Calculated properties

According to r2SCAN, the (100) surface of VO2(B) (space group C2/m) has a work function of 5.2 eV. In the lab, VO2 (P21/c) shows a work function of 4.81 eV. At the r2SCAN level, the (11-1) surface of ScMo2O6 (space group P21/c, #14) shows a work function of 4.6 eV. At the r2SCAN level, the (211) surface of A15 Zr3Sn (space group Pm-3n, #223) shows a work function of 3.6 eV. At the r2SCAN level, the (100) surface of LuPd2Si (space group Pnma, #62) shows a work function of 3.1 eV. According to r2SCAN, the (20-1) surface of Fe5C2 (space group C2/c, #15) has a work function of 4.4 eV. According to r2SCAN, the (100) surface of MnFe6Ga3 (space group P21/m) has a work function of 4.5 eV. At the r2SCAN level, the (112) surface of Mg4In3 (space group Immm) shows a work function of 3.8 eV. According to r2SCAN, the (211) surface of Zr5Al3 (space group I4/mcm, #140) has a work function of 3.4 eV. Measurements on Zr5Al3 (phase not stated) find a work function of 3 eV (1550 K, approximate). According to r2SCAN, the (10-11) surface of ScSe (space group P63/mmc, #194) has a work function of 2.7 eV. According to r2SCAN, the (011) surface of HoFeCo (space group Imma, #74) has a work function of 2.8 eV. According to r2SCAN, the (110) surface of KLaTiNbO6 (space group F-43m, #216) has a work function of 3.1 eV. At the r2SCAN+rVV10 level, the (10-12) surface of Pd25Ge9 (space group P-3) shows a work function of 4.8 eV. At the r2SCAN level, the (101) surface of Sc3CoSi2 (space group Pnma) shows a work function of 3.2 eV. According to r2SCAN, the (221) surface of CaMg4Sn2 (space group P42/mnm, #136) has a work function of 3.8 eV. According to r2SCAN, the (100) surface of D03 Fe3Ga has a work function of 4.2 eV. According to r2SCAN+rVV10, the (001) surface of TaWN (space group P4/nmm, #129) has a work function of 2.7 eV. According to r2SCAN, the (30-1) surface of Ca5Cu2 (space group C2/c, #15) has a work function of 2.8 eV. At the r2SCAN level, the (01-11) surface of LiCaNi2Ge2 (space group P-3m1) (no spin) shows a work function of 3.4 eV. According to PBEsol, the (11-24) surface of LaCuSi (space group P63/mmc, #194) has a work function of 3.3 eV. According to r2SCAN, the (10-11) surface of Mg5Pd2 (space group P63/mmc, #194) has a work function of 3.6 eV. At the r2SCAN level, the (010) surface of Sr3Pt4Cd7 (space group Immm, #71) shows a work function of 3.6 eV. At the r2SCAN level, the (110) surface of IrIn (space group Pm-3m, #221) shows a work function of 4.8 eV. According to r2SCAN, the (100) surface of TbMn4Si2 (space group P42/mnm) has a work function of 3.5 eV. According to r2SCAN+rVV10, the (110) surface of In (space group Fm-3m, #225) has a work function of 4.0 eV. Experimentally, In (I4/mmm) has a work function of 4.2 eV (clean surface in vacuum). According to r2SCAN, the (010) surface of CaNiGa2 (space group Cmcm) (no spin) has a work function of 2.4 eV. According to r2SCAN+rVV10, the (100) surface of Y2SiTe (space group I41/amd) has a work function of 3.9 eV. According to r2SCAN, the (021) surface of Fe2Pt3Al (space group Cmmm, #65) has a work function of 4.3 eV. At the r2SCAN+rVV10 level, the (11-20) surface of BaZn3Al2 (space group P6/mmm) shows a work function of 3.4 eV. According to r2SCAN, the (112) surface of HfVGe (space group I4/mmm, #139) has a work function of 4.3 eV. At the r2SCAN level, the (100) surface of Hf2CuGe2 (space group C2/m) shows a work function of 4.1 eV. According to r2SCAN, the (0001) surface of Sc8HfN6 (space group R-3, #148) has a work function of 4.5 eV. According to r2SCAN, the (130) surface of ScAlGe (space group Cmcm) has a work function of 4.2 eV.